Simulation summary

compound, case, functional, remark, ΔE_r averaged over coverage from 0 to this value [eV]
H-covered 4H-SiC(0001) face (H:Si = 1:1 in the top layer) after 9.2 H per nm² are replaced by I, "reaction H(surface) + 1/2 I2(g) → I(surface) + 1/2 H2(g), lateral cell area of 0.98 nm²", HSE06//r2SCAN+rVV10, "r2SCAN+rVV10 missed its lab check on metals; a rebuilt layer, which a real surface needn't reach; on the hexagonally stacked one of this polytype's two terraces", 0.43